{"formula": "reaction NiCp(NO)* → Ni(cyclo[CCHCHCHCH])(NO)* + H* on Si-terminated NiSi2(111) precovered with 2.6 N(CH3)2 per nm²", "case": "surface cell area 1.15 nm²", "xc": "rev-vdW-DF2", "remark": "the barrier may be too low, as DFT didn't follow the whole path", "breaking C-H bond distance at the TS [angstrom]": 1.43, "abs(ν_imag) at the TS, rigid slab [cm-1]": 582, "net atomic Bader charges summed over the adsorbate in the transition state [e]": -2.26, "zero-point energy correction to the forward activation energy [eV]": -0.16}
{"formula": "elementary step HCOOH* → COOH* + H* on Br-covered Mo(321) with 6.3 preadsorbed Br atoms per nm²", "case": "surface cell area 1.11 nm²", "xc": "rev-vdW-DF2", "breaking C-H bond distance at the TS [angstrom]": 1.28, "abs(ν_imag) at the TS, rigid slab [cm-1]": 50, "net atomic Bader charges summed over the adsorbate in the transition state [e]": -0.75, "zero-point energy correction to the forward activation energy [eV]": -0.06}
{"formula": "the reaction CH3CH2OH* → CH3CHOH* + H* on Ir(111) precovered with 7.8 Cl per nm²", "case": "1.03 nm² cell", "xc": "rev-vdW-DF2", "remark": "the search may have missed a lower arrangement of the layer; the barrier may be too low, as DFT didn't follow the whole path", "breaking C-H bond distance at the TS [angstrom]": 1.69, "abs(ν_imag) at the TS, rigid slab [cm-1]": 178, "net atomic Bader charges summed over the adsorbate in the transition state [e]": 0.44, "zero-point energy correction to the forward activation energy [eV]": -0.17}
{"formula": "C2H5* + O* → C2H4* + OH* on Rh(100)", "xc": "rev-vdW-DF2", "remark": "a lower path, on which other bonds change too, may exist", "breaking C-H bond distance at the TS [angstrom]": 1.44, "H···O distance in the TS geometry (bond making) [angstrom]": 1.44, "abs(ν_imag) at the TS, rigid slab [cm-1]": 1300, "net atomic Bader charges summed over the adsorbate in the transition state [e]": -0.67, "zero-point energy correction to the forward activation energy [eV]": -0.11}
{"formula": "CH4 dissociation to CH3 + H on Ru(10-15) with 7.4 preadsorbed CH3 per nm²", "case": "surface cell area 1.35 nm²", "xc": "rev-vdW-DF2", "breaking C-H bond distance at the TS [angstrom]": 1.55, "abs(ν_imag) at the TS, rigid slab [cm-1]": 948, "net atomic Bader charges summed over the adsorbate in the transition state [e]": -0.20, "zero-point energy correction to the forward activation energy [eV]": -0.13}